With TASK, we obtain for rhombohedral Cd3ZnS3Te in R3m, rhombohedral a calculated bandgap of 2.14 eV.
Calculations on MgCd2Zn3Te6 in Pmm2 with HSE yield a calculated bandgap of 2.02 eV.
With HSE, we obtain for tetragonal CsCl2 in I4/mmm, tetragonal (-1.5% strain applied along the [100] axis) a calculated bandgap of 3.35 eV.
With r²SCAN, we obtain for RbAlTe2 in I4/mcm (on the lattice of KAlTe2) a calculated bandgap of 2.21 eV.
Calculations on LiLaSe2 in R-3m with PBE0-1/3 yield a calculated bandgap of 3.61 eV.
With HSE, we obtain for cubic NiAlP in F-43m, cubic a calculated bandgap of 0.00 eV.
With HISS, we obtain for monoclinic CuBi2ReO6 in C2/m, monoclinic a calculated bandgap of 2.23 eV.
Calculations on Al4P2AsSb in Amm2 with GGA-PBEsol yield a calculated bandgap of 0.34 eV.
Calculations on monoclinic ordered Zr0.25Ti0.75Si in Cm, monoclinic (+1% strain applied along the [100] axis) with SG4 yield a calculated bandgap of 0.00 eV.
With GW (G0W0@HSE06), we obtain for orthorhombic In3AlAs2Sb2 in Pmm2, orthorhombic a calculated bandgap of 0.65 eV.
With HSE, we obtain for tetragonal Sr2Sc2Si2O in I4/mmm, tetragonal (keeping the Ca2Sc2Si2O lattice) a calculated bandgap of 0.00 eV.
With HSE, we obtain for hexagonal CaCu2Au3 in P6/mmm, hexagonal (keeping the CaCu2Zn3 lattice) a calculated bandgap of 0.00 eV.
With r2SCAN+SOC, we obtain for monoclinic Sc2TaC2 in C2/c, monoclinic a calculated bandgap of 0.00 eV.
Calculations on tetragonal AuScTe2 in I-42d, tetragonal with HSE yield a calculated bandgap of 1.74 eV.
Calculations on Cd2Mg3S3Se2 in Imm2 with evGW0@PBEsol yield a calculated bandgap of 3.07 eV.
With GGA-PBEsol, we obtain for monoclinic Mg2CdC3N6 in C2/m, monoclinic a calculated bandgap of 2.85 eV.
With HSE, we obtain for CdAl3N in Pm-3m a calculated bandgap of 0.00 eV.
Calculations on monoclinic Hf2GeS4Se2 in Cm, monoclinic (-0.5% strain applied along the [010] axis) with HSE06+D3(BJ) yield a calculated bandgap of 0.86 eV.
Calculations on monoclinic SrMoO4 in C2/c, monoclinic with r2SCAN+D3(BJ)-ATM yield a calculated bandgap of 3.21 eV.
With r2SCAN+rVV10, we obtain for trigonal Mo2RhS2Se4 in P3m1, trigonal a calculated bandgap of 0.00 eV.
Calculations on Cs2Li4LaAcAs4 in C2/m with r²SCAN yield a calculated bandgap of 1.30 eV.
Calculations on BaTiP2 in C2/m with HSEsol+SOC yield a calculated bandgap of 0.00 eV.
With r2SCAN0, we obtain for monoclinic OsRuFe2P8 in C2/m, monoclinic (-1% strain applied along the [001] axis) a calculated bandgap of 2.28 eV.
Calculations on CaPtH4 in Immm with HSE yield a calculated bandgap of 1.86 eV.